With r²SCAN, we obtain for the N3 Sc1 W1(10-10) surface (#161) a surface energy γ of 1.75 J/m².
With r²SCAN, we obtain for dibarium stannate (#123) a calculated density of 6.61 g/cm^3, an energy relative to the most stable decomposition products of 37 meV per atom and an energy of cohesion of 5.25 eV per atom. Experiment gives Ba2SnO4 (I4/mmm) a density of 6.4 g/cm³ (nanostructure, experimental, nanocrystalline powder, hydrostatic in toluene).
With RPA, on RPBE's structures, we obtain for the B2 Ni3 Zn1(001) surface (#12) (sites: 1) a CO adsorption energy (RPA) of -0.41 eV.
Calculations on the (221) surface of VIr3 (Pm-3m) with GGA-PBEsol yield a surface energy γ of 3.24 J/m².
With r²SCAN, we obtain for Mn3O5(OH) (Cm) a magnetic moment of 0.40 Bohr magnetons per atom.
With r²SCAN, we obtain for Au1 La1 (#62) a mean atomic volume of 27.6 Å³ per atom.
With r2SCAN, without spin-orbit coupling, over all directions, we obtain for Ca4 O5 Zn1 (#79) an electron band mass of 0.45 m0.
With r2SCANh, we obtain for Cu1 In5 Lu6 O18 (#8) a calculated minimum direct band gap of 1.85 eV, a calculated density of 8.32 g/cm^3 and an energy relative to the most stable decomposition products of 52 meV per atom.
Calculations on AsSeS5 (P1) with HSE06 yield a calculated minimum direct band gap of 2.90 eV and a calculated band gap with SOC of 2.83 eV.
Calculations on Li4Ni3Ti5O16 (Cm) with r2SCAN+U+rVV10 yield an enthalpy of formation of -2.52 eV per atom.
Calculations on O4 Ti1 V2 (#227) with r2SCAN+U yield a largest atomic magnetic moment of 2.13 μB, a magnetization of 0.00 T and a FM stabilisation energy against the most favourable competing order of -210 meV per magnetic atom.
With RPBE, we obtain for the (201) surface of Sc3TiN4 (Cmmm) (remark: on (201), with the saddle 0.20 eV below the gas) a dissociative adsorption barrier of gas-phase H<sub>2</sub>O (RPBE) of 0.00 eV.